Calculated properties

At the PBEsol level, Fe6AlInC2 (Fm-3m, #225) (remark: doubtful) shows a DOS near E_F (about ±0.4 eV) of 0.976 states/eV per atom, a VRH shear modulus G of 108.8 GPa, a Hill-averaged Young's modulus of 284.0 GPa, a maximum local spin moment of 1.018 Bohr magnetons, a Voigt-Reuss-Hill Poisson ratio ν_VRH of 0.306 and a polycrystalline longitudinal sound velocity of 7.050 km/s. According to PBE, Au (gold) (Cmcm, #63) (+0.8% biaxial strain in the (11-20) plane) (remark: doubtful) has a DOS near E_F (about ±0.4 eV) of 0.298 states/eV per atom. At the LDA level, a bromine-on-sulfur substitution in HfTiS2Se2 (P-3m1, #164) (25% Br doping) shows a DOS near E_F (about ±0.4 eV) of 0.422 states/eV per atom. At the LDA level, a phosphorus-on-carbon substitution in Si2CGe (P-4m2, #115) (substituted fraction x = 1/8) shows a DOS near E_F (about ±0.4 eV) of 0.128 states/eV per atom. At the rev-vdW-DF2 level, Zn substituting for Cu in TiPtCuAl3 (Amm2) (25% Zn) shows a DOS near E_F (about ±0.4 eV) of 0.474 states/eV per atom. According to rev-vdW-DF2, a niobium-on-tantalum substitution in TaMoS2Se2 (P-6m2, #187) (substituted fraction x = 1/4) (remark: doubtful: the cells may differ in a second way, such as a distortion that only some of them made, so their differences needn't come from the stated change) has a DOS near E_F (about ±0.4 eV) of 0.477 states/eV per atom. According to PBEsol, an aluminum-on-tin substitution in Ni4AuCuSn2 (R-3m, #166) (substituted fraction x = 1/8) has a DOS near E_F (about ±0.4 eV) of 0.549 states/eV per atom. At the rSCAN level, a neutral calcium vacancy defect in MgCu2-type CaAl2 (24-atom simulation cell) shows a DOS near E_F (about ±0.4 eV) of 0.508 states/eV per atom.